We ran DFT-PBEsol on tetragonal lead niobium iridium oxide Pb₂NbIrO₆ (P4/mmm, No. 123) (P4/mmm order with 33% unlike pairs) and found that its calculated band gap is 0.00 eV.

We ran SevenNet-l3i5 (machine-learned potential) on TaCoNi2 (I4/mmm) and found that its mean atomic volume is 12.4 A^3/atom.

We ran HSE06+D3(BJ) on α-As₂Te₃ and found that its calculated minimum direct energy gap is 0.866 eV. In experiments on As2Te3 (C2/m), the band gap is 1.0 eV (monoclinic, 0 K).

When cubic In₄CdLi₃La₄Mg₄ (P4̄3m, No. 215) is calculated with hybrid DFT (HSE06), the mean atomic volume is 25.5 A^3/atom.